DFT results

scalar-relativistic CCSD(T) run on an isolated pair of neutral C and La atoms, lowest electronic state found, relative to the separate atoms (remark: not checked against measurements) finished: interaction energy (0.5 Å apart) = 691.6 eV, interaction energy (0.6 Å apart) = 394.6 eV, interaction energy (0.7 Å apart) = 239.2 eV, interaction energy (0.8 Å apart) = 150.6 eV, interaction energy (0.9 Å apart) = 94.61 eV, interaction energy (1 Å apart) = 57.87 eV
r2SCAN run on hafnium oxide HfO2 in Pca21, helium interstitial, at the lowest point of the migration energy curve (remark: a rival form or path lies close; not checked against measurements) finished: relaxation volume (charge 0) = 4.4 Å³
r2SCAN+rVV10//rev-vdW-DF2 run on CHCCHCHCHC adsorbed on Si-terminated IrSi(011) (axes b < a < c) (remark: the same calculation in rev-vdW-DF2 missed its lab check) finished: formation energy (against CH4(g) and H2(g)) = 8.36 eV
r2SCAN+rVV10 run on one Re atom on free-standing monolayer 1T-SnS2 with two S vacancies, one in each face and as close as they can be, where it lands (remark: this method missed its lab check) finished: distance from the sheet's mid-plane = 1.08 Å
RPBE run on body-centered cubic Ta, nickel substitutional adjacent to a monovacancy, at the lowest point of the migration energy curve (remark: the same calculation in PBEsol missed its lab check) finished: lowest principal value of the elastic dipole (positive if it expands the crystal) = -18.4 eV, middle principal value of the elastic dipole (positive if it expands the crystal) = -18.4 eV, highest principal value of the elastic dipole (positive if it expands the crystal) = -17.9 eV
LDA run on (Be, F) co-doped rutile TiO2 with 1 Be replacing Ti and 2 F replacing O in 8 formula units, lowest-energy config. found, stress = 0, SG Cm (remark: not checked against measurements) finished: calculated band gap = 2.2 eV
RPBE run on intermetallic MgCuSn in F-43m (remark: not checked against measurements) finished: squared Drude plasma energy = 45.2 eV²
r2SCAN + Boltzmann transport with a constant relaxation time run on YNi2P2 in I4/mmm, r2SCAN structure (remark: this method missed its lab check on Hall coefficients for a constant mean free path) finished: ordinary weak-field Hall coefficient at 295 K (negative if electron-like) (field along a) = 1.12 ×10⁻¹⁰ m³/C, ordinary weak-field Hall coefficient at 295 K (negative if electron-like) (field along c) = 1.75 ×10⁻¹⁰ m³/C, ordinary weak-field Hall coefficient at 295 K (negative if electron-like) (averaged over directions) = 1.33 ×10⁻¹⁰ m³/C
RPBE ΔSCF on r2SCAN+rVV10 geometries run on pristine ruthenium (0001) substrate, C atom (bonded to H and 2 C; one of 2 alike) of intact adsorbed PhSH, adsorption density 0.99 nm⁻² (remark: its lab check passed, but had no case like this; at best metastable, as a reacted form is lower) finished: core-level C 1s binding energy (from the Fermi level, calibrated to one measured line) = 284.51 eV
rev-vdW-DF2 run on pristine (0001) facet of Co, ordered monolayer of the thiol C8H18S (R-SH → RS* + ½ H2, R = octyl), surface density 5.44 molecules per nm², 2 in each cell (remark: not checked against measurements) finished: reaction energy per molecule (from the uncoated surface and the gas, negative if favourable) = -2.33 eV, reaction energy per area (from the uncoated surface and the gas, negative if favourable) = -12.7 eV/nm², work function of the uncoated surface = 5.23 eV
RPBE//rev-vdW-DF2 run on the reaction Hf(NH2)I2* → HfI2* + NH2* on Hf/N-terminated HfN(100) finished: activation barrier from the adsorbed reactant = 1.07 eV
HISS run on an O vacancy near the interface of Al2O3 on Ge(001), 3.4 Å into the amorphous Al2O3 from interface 2, the lower (001) face of Ge against Al2O3, at a site bonded to 3 Al, Fermi level at the VBM of Ge, against O2 molecules (remark: one site in one model; includes a wider rearrangement of the stack; not converged with the cell's size; not checked against measurements) finished: formation energy (charge +1) = 5.77 eV